First-principles data

[ωB97M-V/SMD//B3LYP-D4 with no outer waters] aqueous-phase [TeF6(OH)]−, seven-coordinate pentagonal bipyramid, singlet spin state: minimum tellurium–fluorine Wiberg bond index = 0.45, maximum Te–F Wiberg bond index = 0.53, Te-OH bond order (Wiberg) = 0.70